Computed values

With HSE06+D3(BJ), we obtain for HfSe2Br2 in P-1 (remark: doubtful) an electron effective mass of 1.40 electron masses.